Calculated properties

o-hafnium oxide in Pca2_1, orthorhombic, W-on-Hf substitution (W_Hf), μ_tot(q = +2) = 0 μB, μ_tot(q = +1) = 1 μB / HSE06 (remark: from an extrapolated curve; such barriers missed their lab check, and real ones can be far lower) / Eb,n (classical, CC diagram, q = +2 before capture) 1.31 eV
beta-Ga2O3 in C2/m, S on O's site next to a vacancy of O, on the O site with 3 Ga neighbours at a mean 1.91 Å and the O site with 4 Ga neighbours at a mean 2.01 Å, net spin 1 μB at charge +3 and 0 μB at charge +2 / HISS (remark: one charge is never the lowest (negative U); the same atoms are lower as another defect; the pair isn't bound at some charges; from an extrapolated curve; such barriers missed their lab check, and real ones can be far lower) / Eb,n (classical, CC diagram, q = +3 before capture) 1.31 eV